Computed values

rev-vdW-DF2 run on Cl(ads) on the Rh (100) facet, chlorine coverage of 1.7 nm⁻², most stable position finished: vibrational frequency of Cl in the fixed host (lowest of three modes) = 110 cm⁻¹, vibrational frequency of Cl in the fixed host (middle of three modes) = 112 cm⁻¹, vibrational frequency of Cl in the fixed host (highest of three modes) = 199 cm⁻¹
rev-vdW-DF2 run on subsurface interstitial Cl under the Al/Ir-terminated IrAl(110) surface, 2.0 Cl atoms/nm², most stable site 2.15 to 4.3 Å deep (remark: a whole plane shifted sideways, so it may depend on the slab's size) finished: vibrational frequency of Cl in the fixed host (lowest of three modes) = 321 cm⁻¹, vibrational frequency of Cl in the fixed host (middle of three modes) = 323 cm⁻¹, vibrational frequency of Cl in the fixed host (highest of three modes) = 465 cm⁻¹
rev-vdW-DF2 run on interstitial Cl in the subsurface of Al-terminated RuAl(100), Cl coverage of 1.4 atoms/nm², most favorable site at most 2.15 Å beneath the surface (remark: a host atom moved far off its site) finished: vibrational frequency of Cl in the fixed host (lowest of three modes) = 197 cm⁻¹, vibrational frequency of Cl in the fixed host (middle of three modes) = 211 cm⁻¹, vibrational frequency of Cl in the fixed host (highest of three modes) = 371 cm⁻¹